DFT results

When the gas-phase dissociative electron attachment e⁻ + GaCl(NH2)2 → Ga(NH2)2 + Cl⁻ is calculated with r2SCAN-D4//ωB97X-D3(BJ) (remark: not checked against measurements), the thermodynamic threshold energy at 0 K is 0.93 eV.
We ran TASK on an unsaturated bond on a Si atom bonded to three C atoms, close to the interface of SiO2 on the polar faces of 4H-SiC, model 3 (0.7 Å into the 4H-SiC from its (0001) silicon-face interface with SiO2 (interface 1)) (remark: one site in one model; the same calculation in HSE06 failed its lab check) and found that its thermodynamic transition level ε(+1/0) relative to the 4H-SiC valence band maximum is 1.19 eV and its thermodynamic transition level ε(0/-1) relative to the 4H-SiC valence band maximum is 2.63 eV.
When an O atom (bonded to 1 In, 1 Ga and 1 Zn at 1.84 to 2.09 Å) (the lower in coupling of 2 such) in amorphous InGaZnO4 of low density (4.75 g/cm³) (defect-free, quenched sample 2) is calculated with LAK on r2SCAN geometries (remark: such values missed their lab check; a learned potential made the glass), the C_Q(¹⁷O) is -3.20 MHz.
When Rh2Ge (Pnma) (r2SCAN structure, axes b < a < c) is calculated with DFT-r2SCAN, the ρ₀λ product along a (constant mean free path approximation) is 15.6 ×10⁻¹⁶ Ω m², the product of bulk resistivity and electron mean free path for current along b, with constant mean free path is 15.8 ×10⁻¹⁶ Ω m², the ρλ along the c axis at constant λ is 12.7 ×10⁻¹⁶ Ω m² and the ρλ product (constant mean free path, from the direction-averaged conductivity) is 14.5 ×10⁻¹⁶ Ω m².
We ran transition-state theory on optB88-vdW//r2SCAN+rVV10 on the reaction W(CO)6 → W(CO)5* + CO at a full inhibitor layer of (dimethylamino)trimethylsilane (bound by SiMe3(NMe2) + H* → SiC3H9* + C2H7N; 2.8 per nm²), less one molecule per cell, on amorphous SiO2 with 4.1×10¹⁴ OH/cm² (cell footprint 1.45 nm², gas pressure set to 10 Pa) (remark: not checked against measurements; one patch of a glass that a learned potential made; the slab has a lower form; with estimated vibrations) and found that its Arrhenius activation energy for reaction from the adsorbed state (250 °C) is 1.59 eV, its log10 of the rate constant from the adsorbed state in s⁻¹ at 250 °C is -3.2, its log10(k_rev/s⁻¹) at 250 °C is 8.3, its −kB d ln k_des/d(1/T) of the gaseous product at 250 °C is 0.13 eV, its decadic logarithm of the rate constant for release of the gaseous product from the surface in s⁻¹ at 250 °C is 12.4 and its log10 of the reactive sticking coefficient at 250 °C is -13.1.
When the reaction Ru(EtCp)2 → C14H17Ru* + H* (by C-H scission; Ru(EtCp)2 = bis(ethylcyclopentadienyl)ruthenium) at a full inhibitor layer of acetylacetone (enol) (bound by Hacac → C5H7O2* + ½ H2; 2.7 per nm²), less one molecule per cell, on bare W(110) (1.48 nm² cell, gas at 10 Pa) is calculated with transition-state theory on r2SCAN+rVV10 (remark: not checked against measurements; a spectator ligand has slipped on or left its metal; with estimated vibrations), the Arrhenius activation energy for reaction from the adsorbed state (250 °C) is 0.54 eV, the log10(ν / s⁻¹) of the reaction out of the adsorbed state at 250 °C is 13.1, the log10 of the rate constant from the adsorbed state in s⁻¹ at 250 °C is 7.9, the log10(k_rev/s⁻¹) at 250 °C is 4.2 and the log10 of the reactive sticking coefficient at 250 °C is 0.0.
We ran optB88-vdW//rev-vdW-DF2 on H2O adsorbed on Sc/Si-terminated ScSi(010) (axes c < a < b) (remark: the same calculation in rev-vdW-DF2 missed its lab check on binding energies) and found that its adsorption free energy in the harmonic approximation at 200 °C and 10 Pa is 0.19 eV, its adsorption free energy in the harmonic approximation at 300 °C and 10 Pa is 0.40 eV and its adsorption free energy in the harmonic approximation at 400 °C and 10 Pa is 0.61 eV.
When Hf0.75Zr0.25O2 in the polar orthorhombic phase (space group Pca2_1, No. 29) with uncompensated V_O on 1.56% of O sites (zero stress, one Hf24Zr8O63 special quasirandom structure (SQS)) is calculated with DFT-r2SCAN (remark: not checked against measurements), the unit-cell edge length a is 5.255 Å, the cell length b is 5.041 Å and the c-axis length is 5.061 Å.